{"compound": "NH2 adsorbed on hydroxylated MgO(111), with 13.1 bridging OH per nm²", "system": "coverage 1.09 per nm², intact", "method": "r²SCAN+rVV10", "deformation energy of the surface [eV]": 0.08, "deformation energy of the adsorbate [eV]": 0.00, "interaction energy of the deformed adsorbate and surface [eV]": -0.39, "nonlocal dispersion term of the adsorption energy [eV]": -0.09, "zero-point energy change on adsorption [eV]": 0.07, "highest harmonic wavenumber of the adsorbate [cm-1]": 3418}
{"compound": "Cl2 adsorbed on bare rutile-phase SnO2(110)", "system": "molecular adsorption, coverage 0.78 nm⁻²", "method": "r²SCAN+rVV10", "remark": "at best metastable, as a reacted form is lower in r2SCAN+rVV10", "deformation energy of the surface [eV]": 0.22, "deformation energy of the adsorbate [eV]": 0.07, "interaction energy of the deformed adsorbate and surface [eV]": -1.16, "nonlocal dispersion term of the adsorption energy [eV]": -0.26, "zero-point energy change on adsorption [eV]": 0.03, "highest harmonic wavenumber of the adsorbate [cm-1]": 415}
{"compound": "N2/GaN(0001) with OH and H2O on the top-layer Ga atoms in a 3:1 ratio", "system": "molecular adsorption, coverage 0.95 nm⁻²", "method": "r²SCAN+rVV10", "remark": "the slab has an unscreened polarization field; the surface is metastable, as it has a lower form", "deformation energy of the surface [eV]": 0.01, "deformation energy of the adsorbate [eV]": 0.00, "interaction energy of the deformed adsorbate and surface [eV]": -0.14, "nonlocal dispersion term of the adsorption energy [eV]": -0.08, "zero-point energy change on adsorption [eV]": 0.02, "highest harmonic wavenumber of the adsorbate [cm-1]": 2428}
{"compound": "HBr adsorbed on hydroxylated monoclinic ZrO2(001) with 7.5 × 10¹⁴ bridging OH per cm²", "system": "molecular adsorption, coverage 0.93 nm⁻²", "method": "r²SCAN+rVV10", "remark": "at best metastable, as a reacted form is lower in r2SCAN+rVV10", "deformation energy of the surface [eV]": 0.10, "deformation energy of the adsorbate [eV]": 0.03, "interaction energy of the deformed adsorbate and surface [eV]": -0.54, "nonlocal dispersion term of the adsorption energy [eV]": -0.15, "zero-point energy change on adsorption [eV]": 0.05, "highest harmonic wavenumber of the adsorbate [cm-1]": 1996}
{"compound": "GeH4/Si(111):CH3, with each top-layer Si bonded to a single CH3", "system": "molecular adsorption, coverage 0.87 nm⁻²", "method": "r²SCAN+rVV10", "deformation energy of the surface [eV]": 0.00, "deformation energy of the adsorbate [eV]": 0.00, "interaction energy of the deformed adsorbate and surface [eV]": -0.15, "nonlocal dispersion term of the adsorption energy [eV]": -0.10, "zero-point energy change on adsorption [eV]": 0.02, "highest harmonic wavenumber of the adsorbate [cm-1]": 2170}
{"compound": "EtSH adsorbed on fluorinated α-Al2O3(0001), with 5.1 terminal F and 5.1 bridging F per nm²", "system": "molecular adsorption, coverage 0.73 nm⁻²", "method": "r²SCAN+rVV10", "deformation energy of the surface [eV]": 0.94, "deformation energy of the adsorbate [eV]": 0.02, "interaction energy of the deformed adsorbate and surface [eV]": -2.02, "nonlocal dispersion term of the adsorption energy [eV]": -0.27}
{"compound": "SF6 on the α-cristobalite SiO2(101) facet with 4.9 F atoms per nm²", "system": "molecular adsorption, coverage 0.61 nm⁻²", "method": "r²SCAN+rVV10", "deformation energy of the surface [eV]": 0.00, "deformation energy of the adsorbate [eV]": 0.00, "interaction energy of the deformed adsorbate and surface [eV]": -0.28, "nonlocal dispersion term of the adsorption energy [eV]": -0.20}
{"compound": "EtSH adsorbed on fluorinated bixbyite Y2O3(111), with 9.3 F per nm²", "system": "molecular adsorption, coverage 0.52 nm⁻²", "method": "r²SCAN+rVV10", "remark": "one of several forms of this termination", "deformation energy of the surface [eV]": 0.08, "deformation energy of the adsorbate [eV]": 0.04, "interaction energy of the deformed adsorbate and surface [eV]": -0.86, "nonlocal dispersion term of the adsorption energy [eV]": -0.24}
{"compound": "OH on the P-dimer-terminated InP(100)-(2×2) surface with one H on each dimer", "system": "molecular adsorption, coverage 0.72 nm⁻²", "method": "r²SCAN+rVV10", "remark": "a bond of the surface opens", "deformation energy of the surface [eV]": 2.29, "deformation energy of the adsorbate [eV]": 0.01, "interaction energy of the deformed adsorbate and surface [eV]": -4.74, "nonlocal dispersion term of the adsorption energy [eV]": -0.05, "zero-point energy change on adsorption [eV]": 0.13, "highest harmonic wavenumber of the adsorbate [cm-1]": 3385}
{"compound": "CO adsorbed on TiN(111), with a full layer of F in the places of the next N", "system": "coverage 1.08 per nm², intact", "method": "r²SCAN+rVV10", "remark": "an idealized termination; a bond of the surface opens", "deformation energy of the surface [eV]": 2.87, "deformation energy of the adsorbate [eV]": 1.01, "interaction energy of the deformed adsorbate and surface [eV]": -4.08, "nonlocal dispersion term of the adsorption energy [eV]": -0.25, "zero-point energy change on adsorption [eV]": 0.09, "highest harmonic wavenumber of the adsorbate [cm-1]": 1406}
{"compound": "EtSH adsorbed on AlN(0001), with three F for every four top Al atoms", "system": "molecular adsorption, coverage 1.00 nm⁻²", "method": "r²SCAN+rVV10", "remark": "the slab has an unscreened polarization field; a bond of the surface opens", "deformation energy of the surface [eV]": 1.08, "deformation energy of the adsorbate [eV]": 0.24, "interaction energy of the deformed adsorbate and surface [eV]": -3.46, "nonlocal dispersion term of the adsorption energy [eV]": -0.35}
{"compound": "acetylacetone (enol) adsorbed on fluorinated anatase TiO2(001), with 4.7 terminal F per nm²", "system": "molecular adsorption, coverage 0.78 nm⁻²", "method": "r²SCAN+rVV10", "remark": "the real surface's reconstruction is left out", "deformation energy of the surface [eV]": 0.83, "deformation energy of the adsorbate [eV]": 0.23, "interaction energy of the deformed adsorbate and surface [eV]": -2.43, "nonlocal dispersion term of the adsorption energy [eV]": -0.45}
{"compound": "CH4 on unpassivated, bare Ru(10-10)", "system": "molecular adsorption, coverage 1.09 nm⁻²", "method": "r²SCAN+rVV10", "deformation energy of the surface [eV]": 0.02, "deformation energy of the adsorbate [eV]": 0.03, "interaction energy of the deformed adsorbate and surface [eV]": -0.41, "nonlocal dispersion term of the adsorption energy [eV]": -0.17, "zero-point energy change on adsorption [eV]": 0.01, "highest harmonic wavenumber of the adsorbate [cm-1]": 3156}
{"compound": "N2H4 adsorbed on bare Ni(111)", "system": "coverage 1.20 per nm², intact", "method": "r²SCAN+rVV10", "deformation energy of the surface [eV]": 0.14, "deformation energy of the adsorbate [eV]": 0.26, "interaction energy of the deformed adsorbate and surface [eV]": -1.86, "nonlocal dispersion term of the adsorption energy [eV]": -0.30, "zero-point energy change on adsorption [eV]": 0.07, "highest harmonic wavenumber of the adsorbate [cm-1]": 3472}
{"compound": "N2O adsorbed on hydroxylated monoclinic HfO2(001), with 7.6 bridging OH per nm²", "system": "coverage 0.95 per nm², intact", "method": "r²SCAN+rVV10", "deformation energy of the surface [eV]": 0.13, "deformation energy of the adsorbate [eV]": 0.00, "interaction energy of the deformed adsorbate and surface [eV]": -0.54, "nonlocal dispersion term of the adsorption energy [eV]": -0.19, "zero-point energy change on adsorption [eV]": 0.03, "highest harmonic wavenumber of the adsorbate [cm-1]": 2365}
{"compound": "Sn(NMe2)4 adsorbed on hydroxylated wurtzite ZnO(10-10), with 3.0 terminal OH, 3.0 bridging OH and 3.0 H2O per nm²", "system": "molecular adsorption, coverage 0.75 nm⁻²", "method": "r²SCAN+rVV10", "remark": "at best metastable, as a reacted form is lower in r2SCAN+rVV10", "deformation energy of the surface [eV]": 0.22, "deformation energy of the adsorbate [eV]": 0.40, "interaction energy of the deformed adsorbate and surface [eV]": -1.84, "nonlocal dispersion term of the adsorption energy [eV]": -0.78}